| Formula | Case | Functional | Remark | Energy barrier to polarisation reversal, ΔEb [meV per formula unit] |
|---|---|---|---|---|
| Be-doped polar orthorhombic Hf₀.₅Zr₀.₅O₂ (Pca2₁) with Be on 3.12% of cation sites and charge-compensating vacancies on 1.56% of O sites | (111) film biaxially strained by 0%, one Zr₁₆Hf₁₅BeO₆₃ SQS, P reversal in 32 f.u., lowest path found, path unconstrained | DFT-PBEsol | not checked against measurements | 28.5 |